Calculations on CoCp2 adsorbed on AlN(0001), with NH2 on three in four of the top Al atoms and NH3 on the rest (coverage 1.00 per nm², intact) with r²SCAN+rVV10 (remark: the slab has an unscreened polarization field) yield a d_min(H_ads···H_surf), nonbonded of 2.15 Å, a maximum change in Co–C bond length upon adsorption of 0.058 Å and a largest change in carbon-carbon bond length on adsorption of 0.029 Å.

Calculations on the point defect Sn(Hf) in hafnon (hafnium(IV) silicate) (charge -1, spin 1/2, about D2d symmetry, nucleus: Si with 4 O at 1.61 to 1.63 Å, 3.02 Å from the atom with the most spin, mean of 2 alike) with r²SCAN on HSE06 geometries (remark: this charge is never the stable one) yield a Voronoi spin population of the atom of 0.003 electrons.